Simulation summary

Formula & System & Functional & Remark & Result \\
\hline
(101)-oriented alpha-cristobalite SiO$_{2}$ with a silanol number of 4.9 OH/nm2 (all single silanols) & reaction Si-O-H* + SiCl4 → Si-O-SiCl3* + HCl (next cycle's ligand exchange; following O-H* + SiCl4 → O-SiCl3* + HCl and then O-SiCl3* + H2O → O-SiCl2(OH)* + HCl and then O-SiCl2(OH)* + H2O → O-SiCl(OH)2* + HCl and then O-SiCl(OH)2* + H2O → O-Si(OH)3* + HCl; the grafted Si is bonded to one O of the surface), simulation box cross-sectional area: 1.63 nm2 & RPBE//r2SCAN+rVV10 & r2SCAN+rVV10 missed its lab check on barriers; a higher saddle may lie on the way & activation energy from the adsorbed state 1.00 eV; transition-state energy relative to the separated reactants 1.28 eV; reverse activation barrier E$_{a}$,r with respect to the adsorbed products 1.16 eV; overall E$_{a}$ (max. rise from any state to a later state, incl. desorption) 1.28 eV \\
β-Si$_{3}$N$_{4}$(0001) terminated with 6.0 NH$_{2}$ and 6.0 NH groups per nm² & reaction N-WCl4* + N2H4 → N-WCl3(NHNH2)* + HCl (co-reactant's ligand exchange; following N-H* + WCl5 → N-WCl4* + HCl; the grafted W is bonded to one N of the surface; one surface proton has also moved), slab model with a 1.50 nm² lateral cell & HSE06-D3(BJ)//r2SCAN+rVV10 & r2SCAN+rVV10 missed its lab check on barriers; a lower path may exist & activation energy from the adsorbed state 1.22 eV; transition-state energy relative to the separated reactants 0.22 eV; E$_{b}$,rev from an intermediate state 1.00 eV; effective energy barrier including the desorption step (largest climb from any state to any later state) 1.66 eV \\
bare monoclinic WO3(001) & ligand transfer O* + CCl4 → O-CCl3* + Cl*, which hands Cl to a top W atom (originally bonded to 5 O), 1.08 nm² cell & HSE06-D3(BJ)//r2SCAN+rVV10 & not checked against measurements; the saddle may be that of another motion & activation energy from the adsorbed state 1.58 eV; transition-state energy relative to the separated reactants 0.98 eV; reverse reaction barrier 1.56 eV; effective barrier, defined as the largest rise from any state to a later state 1.58 eV \\
clean GaN(11-20) & reaction Ge (adatom) + Ga (top layer) → Ge (top layer) + Ga (adatom) (an adatom's exchange into the top layer), 1.14 nm² cell & rev-vdW-DF2//r2SCAN+rVV10 & not checked against measurements & E$_{a}$,fwd, largest local-minimum-to-saddle rise 1.11 eV; reverse barrier (largest rise from a minimum to a saddle) 1.64 eV \\
amorphous Al$_{2}$O$_{3}$ surface with 7.2 fluorine atoms per square nanometer & etch step *AlF + *O + HF(g) + H2O(g) → *AlF-F + *O-H + H2O(g) (HF splitting its H-F bond over AlF and O, with H2O as the proton's relay), site with one Al atom bonded in the initial state to F at 1.78 Å and to O at 1.80, 1.88, 1.88 and 1.88 Å, surface supercell of 1.11 nm² & r2SCAN+rVV10 & not checked against measurements; a barrierless path may exist; a higher saddle may lie on the way; a lower path may exist; a surface atom is also pulled from its site; one patch of a glass that a learned potential made; one site of one small amorphous model; the saddle covers only a later part of the step; the surface is metastable, as it has a lower form & forward barrier from the starting geometry of the path 0.34 eV; transition-state energy relative to the separated reactants -2.37 eV; overall E$_{a}$ (max. rise from any state to a later one, incl. desorption) 1.31 eV \\
(100) facet of LiF & ligand transfer F* + SiBr4 → Br* + SiFBr3, which hands Br to a top Li atom (originally bonded to 5 F), periodic surface cell, 1.18 nm² in area & ωB97M-V//r2SCAN+rVV10 & r2SCAN+rVV10 missed its lab check on barriers; the saddle may be that of another motion & activation energy from the adsorbed state 0.90 eV; transition-state energy relative to the separated reactants 0.46 eV; reverse barrier height referenced to the adsorbed products 1.21 eV; overall activation barrier including product desorption (maximum energy increase from any state to a subsequent one) 0.90 eV \\
(2×1)-reconstructed Ge(100) surface with each dimer atom capped by a single H & etch step (*Ge)2(*GeH)Ge• + C2F6(g) → (*Ge)2(*GeH)GeF + CF3(CF2)(g) (the dangling bond taking F from C2F6), simulation box with 1.28 nm² in-plane area & RPBE//r2SCAN+rVV10 & r2SCAN+rVV10 missed its lab check on barriers; semilocal DFT tends to lower or remove radicals' barriers & activation energy from the adsorbed state 1.06 eV; transition-state energy relative to the separated reactants 1.24 eV; reverse activation barrier with respect to the adsorbed final state 0.66 eV; overall E$_{a}$ (max. rise from any state to a later one, incl. desorption) 1.24 eV \\
(2×1)-reconstructed Si$_{0.5}$Ge$_{0.5}$(100) surface with each dimer atom terminated by one hydrogen atom & etch step (*Ge)2(*SiH)Ge• + CCl4(g) → (*Ge)2(*SiH)GeCl + CCl3(g) (the dangling bond taking Cl from CCl4), simulation box with 1.22 nm² in-plane area & HSE06-D3(BJ)//r2SCAN+rVV10 & this method missed its lab check on barriers; one random arrangement of the alloy; semilocal DFT tends to lower or remove radicals' barriers & activation energy from the adsorbed state 0.10 eV; transition-state energy relative to the separated reactants -0.28 eV; reverse activation barrier with respect to the adsorbed final state 0.96 eV; overall E$_{a}$ (max. rise from any state to a later one, incl. desorption) 0.28 eV \\
amorphous-phase InGaZnO$_{4}$ & reaction In-O + H2S → In-SH + H-O of one molecule with one In-O bond, for one 2.12 Å In–O linkage taken as typical, its attacked In having 5 bonds to O and its outgoing O bridging 4 In at 90°, 99° and 117° to the linkage & r2SCAN+rVV10 & barely checked against measurements; a learned potential made the glass; other bonds change too; probably about 0.2 eV too low, to judge by coupled cluster on molecules; the search is unsure in glasses with a metal; includes the molecule's move from another atom, where it may react more easily; the attacked bond doesn't fully break & activation energy E$_{a}$ from the lowest-energy pre-reaction state at the bond 0.55 eV \\
GaN (000-1) face covered with adsorbed hydrogen & reaction InCH3(g) + H* → InH(CH3)* (insertion in a surface bond) at a surface N atom, 3/4 ML H, 1.05 nm² supercell & RPBE//r2SCAN+rVV10 & not checked against measurements & activation energy from the adsorbed state 1.51 eV; transition-state energy relative to the separated reactants 1.12 eV; E$_{a}$,rev 1.08 eV \\
bare amorphous HfO2 & etch step *HfBr3 + HBr(g) → *HfBr3-Br + H (on 1 O), where Br is shared with Hf and Hf (HBr splitting its H-Br bond; once the site has reacted with 3 HBr), 1.19 nm² cell & rev-vdW-DF2//r2SCAN+rVV10 & not checked against measurements; a higher saddle may lie on the way; a lower path may exist; a surface atom is also pulled from its site; one patch of a glass that a learned potential made; the saddle covers only a later part of the step; the saddle may be that of another motion & barrier height measured from the initial state of the reaction path 0.01 eV; transition-state energy relative to the separated reactants -0.68 eV; effective barrier, defined as the largest rise from any state to a later state 0.01 eV \\
otherwise H-covered Ge(001)-2×1 & reaction SbH3(g) → SbH2* + H* (dissociative adsorption; SbH2 goes to the Sn atom and H to the Ge atom) at the two atoms of one dimer (bare Ge and bare Sn), 2.56 nm² cell & HSE06-D3(BJ)//r2SCAN+rVV10 with a ωB97M-V cluster correction & r2SCAN+rVV10 missed its lab check on barriers; one fragment hasn't reached its own site & activation energy from the adsorbed state 0.66 eV; transition-state energy relative to the separated reactants -0.25 eV \\
six-coordinate site of α-AlF$_{3}$(01-12) & ligand transfer F* + Ga(NMe2)3 → NMe2* + GaF(NMe2)2, which hands NMe2 to a top Al atom (originally bonded to 6 F), periodic surface cell, 1.92 nm² in area & HSE06-D3(BJ)//r2SCAN+rVV10 & r2SCAN+rVV10 missed its lab check on barriers; the saddle may be that of another motion & activation energy from the adsorbed state 1.86 eV; transition-state energy relative to the separated reactants -1.29 eV; reverse barrier height referenced to the adsorbed products 0.75 eV; overall activation barrier including product desorption (maximum energy increase from any state to a subsequent one) 3.74 eV \\
H-covered Si(001)-2×1 & reaction GeH3SiH3(g) + H* → GeH3* + SiH4(g) (exchange with a surface group; the molecule's Ge atom gives one of its own H atoms to the leaving group, and takes the surface's) at a surface Si atom, 2.36 nm² cell & HSE06-D3(BJ)//r2SCAN+rVV10 with a CCSD(T) cluster correction & not checked against measurements & activation energy from the adsorbed state 1.73 eV; transition-state energy relative to the separated reactants 1.24 eV; reverse activation barrier E$_{a}$,r with respect to the adsorbed products 1.86 eV; overall E$_{a}$ (max. rise from any state to a later state, incl. desorption) 1.73 eV \\
clean InAs (110) & reaction Si2H6(g) → SiH3* + SiH3* (dissociative adsorption; SiH3 goes to the In atom and SiH3 to the As atom) at two bonded surface atoms (bare In and bare As), slab model with a 1.57 nm² lateral cell & ωB97M-V//r2SCAN+rVV10 & r2SCAN+rVV10 missed its lab check on barriers & activation energy from the adsorbed state 1.61 eV; transition-state energy relative to the separated reactants 0.96 eV; E$_{a}$,rev 2.02 eV; energetic span of the reaction path (largest rise from any state to a later one) 1.61 eV \\
bare InP(110) & reaction Te(C2H5)2(g) → TeC2H5* + C2H5* (dissociative adsorption; TeC2H5 goes to the In atom and C2H5 to the P atom) at two bonded surface atoms (bare In and bare P), simulation box cross-sectional area: 1.47 nm2 & r2SCAN+rVV10 & this method missed its lab check on barriers & activation energy from the adsorbed state 1.91 eV; transition-state energy relative to the separated reactants 0.46 eV; E$_{a}$,rev 2.26 eV \\